Calculated properties

At the PBEsol+DMFT level, neutral antisite Cu on the Mn sublattice in CuMnY2C [P4/mmm, no. 123] (30 atoms/cell) (remark: not the ground state) shows a maximum dynamically screened moment of a d shell in the paramagnetic state of 2.563 μB and a max. instantaneous d moment of 2.987 μB.

According to PBEsol, Al2AgPtTi2 [P-6m2, no. 187] has a minimum optical phonon frequency ω_min at the Γ point (imaginary modes negative) of 79.33 cm-1.

According to PBEsol, the ordered Zr0.2Ti0.8Fe (1 1 0) surface [P4/mmm, no. 123] (film thickness 6.3 Å) has a magnetization M of 0.22 Bohr magnetons per atom.

According to r²SCAN, Zr-site Pt in c-zirconium(IV) nitride (sublattice concentration 1/12) (remark: doubtful: the result may have an error that comes from the set-up or the analysis) has an average nearest-neighbor distance at the 8-coordinate dopant site of 2.346 Å.

At the HSE06 level, the (1 0 1) surface plane of YTOS (Y2Ti2O5S2) [I4/mmm, no. 139] (film thickness 7.4 Å) shows an electron affinity of 3.14 eV.

According to r²SCAN, the Ga2Co (0 0 1) surface [Cmcm, no. 63] (film thickness 12.1 Å) has a work function of 4.26 eV.

According to PBEsol, the ZnRuZr2 (1 1 0) surface [P4/mmm, no. 123] (film thickness 6.9 Å) has a density of states within about 0.2 eV of the Fermi energy of 0.742 states/eV per atom.

According to HSE06, Hf3Ti4C3N4 [I4mm, no. 107] has a density of states within about 0.4 eV of the Fermi energy of 0.245 states/eV per atom.